Task: estimate the HISS result for orthorhombic WRh [Pmma, no. 51].
Answer: electronic density of states near the Fermi level (within about 0.2 eV) 0.555 states/eV per atom and average band velocity magnitude at E_F 6.220 10⁵ m/s

Q: What does HSE03 give for PtCoZnGa [F-43m] (remark: not the ground state)?
A: The theoretical bandgap energy is 0.00 eV.

Task: estimate the DFT-LDA result for ZnTe [P6422] (+1.2% biaxial strain in the (11-20) plane).
Answer: lowest optical-branch frequency at the BZ center (negative for an imaginary mode) 46.82 cm⁻¹

Q: What does BLYP give for tetragonal Ba2MgTe2Cl2 [I4/mmm, no. 139]?
A: The electron band mass is 0.35 m0.

Task: estimate the r2SCAN meta-GGA result for rhombohedral Ag3AuSe2 [R32, no. 155].
Answer: lowest optical-branch frequency at the BZ center (negative for an imaginary mode) 51.77 cm⁻¹

When PtB (P63/mmc) is measured, the density is 17.253 g/cm³ (X-ray).
Q: What does DFT (PBEsol) give for orthorhombic PtB [Pnma, no. 62]?
A: The density is 15.05 g/cm³, the average nearest-neighbour interatomic distance is 2.011 Å, the length of lattice vector a is 5.912 Å, the length of lattice vector b is 3.036 Å, the unit-cell edge length c is 5.063 Å and the avg. NN distance at the Pt site (7 neighbors) is 2.460 Å.

Q: What does HSE06+D3(BJ) give for trigonal Sn2S2SeTe [P3m1, no. 156]?
A: The enthalpy of formation is -0.40 eV per atom.

Q: What does DFT (PBEsol) give for trigonal HfZr3Ge2N2 [P3m1, no. 156]?
A: The electron-phonon resistivity at 300 K is 18.8 μΩ-cm.

Q: What does vdW-DF3-opt1 give for monoclinic In3AlP2As2 [C2, no. 5]?
A: The V/N is 25.4 A^3/atom.

Q: What does HSEsol+SOC give for orthorhombic LaYMo2N6 [Amm2, no. 38]?
A: The theoretical bandgap energy is 1.62 eV.

Task: estimate the HISS result for tetragonal RuPdNi2 [P4/mmm, no. 123] (at the lattice parameters of MnPdNi2).
Answer: degree of spin polarisation around E_F -48.12 % and maximum local spin moment 2.730 μ_B

Q: What does DFT (PBEsol) give for tetragonal HfCu2 [I4/mmm, no. 139]?
A: The V/N is 14.6 A^3/atom.

Task: estimate the r2SCAN meta-GGA result for orthorhombic In4GaP4Sb [Imm2, no. 44] (under 1.5 GPa pressure).
Answer: lowest optical-branch frequency at the BZ center (negative for an imaginary mode) 35.68 cm⁻¹

Task: estimate the HSE06 hybrid DFT result for Au8MnCu3 [C2/m].
Answer: electronic density of states near the Fermi level (within about 0.4 eV) 0.251 states/eV per atom, degree of spin polarisation around E_F -4.25 % and maximum local spin moment 4.520 μ_B

Q: What does DFT (PBEsol) give for tetragonal Be2AuGaSe4 [I-42m, no. 121]?
A: The K_0 is 73 GPa.

Task: estimate the GFN1-xTB (tight binding) result for BC8 Si (-2.4% biaxial strain parallel to (001)).
Answer: strain energy per atom 11.64 meV per atom and mean in-plane stress (negative in compression) -4.075 GPa

Task: estimate the DFT (PBEsol) result for tetragonal BaSr2Zn [I4/mmm, no. 139].
Answer: electronic density of states near the Fermi level (within about 0.2 eV) 0.944 states/eV per atom

Q: What does optB88-vdW give for rhombohedral Ti3Mo2 [R-3m, no. 166]?
A: The V/N is 16.2 A^3/atom.

Q: What does r2SCAN meta-GGA give for Ti5Cu [P4/mmm]?
A: The electronic density of states near the Fermi level (within about 0.2 eV) is 1.097 states/eV per atom, the Drude ħω_p (rms average over x, y and z) is 3.560 eV, the in-plane Drude plasma frequency is 3.710 eV, the Drude plasma frequency for light polarized along c is 3.237 eV, the product of resistivity and electron mean free path, averaged over directions is 11.46 10⁻¹⁶ Ω m² and the resistivity–mean free path product in the basal plane is 10.28 10⁻¹⁶ Ω m².

Q: What does r2SCAN meta-GGA give for monoclinic CdHgC4N4Se2S2 [C2, no. 5] (remark: doubtful)?
A: The hole effective mass (harmonic mean over directions) is 2.460 m0.

Task: estimate the DFT (PBEsol) result for cubic VMnSi2 [F-43m, no. 216].
Answer: enthalpy of formation -0.15 eV per atom

Task: estimate the GAM result for NaGeCl3 [R3c] (+2.25% biaxial strain in the (0001) plane) (remark: without LO-TO splitting).
Answer: maximum zone-center phonon frequency (no LO-TO splitting) 280 cm⁻¹

Q: What does r2SCAN meta-GGA give for orthorhombic Nb2PtSi2 [Immm, no. 71] (at the lattice parameters of Nb2NiSi2)?
A: The average nearest-neighbour interatomic distance is 2.396 Å and the avg. NN distance at the Pt site (4 neighbors) is 2.299 Å.

Task: estimate the DFT-LDA result for trigonal InAl3Sb3As [P3m1, no. 156].
Answer: V/N 28.1 A^3/atom